DFT results

| crystal | space group | case | functional | surface energy [J/m2] |
|---|---|---|---|---|
| monoclinic Cd$_{4}$S$_{3}$Te | Cm | (010) surface plane, 8.5 Å thick film | PET-MAD-S 1.6 (machine-learned potential) | 0.30 |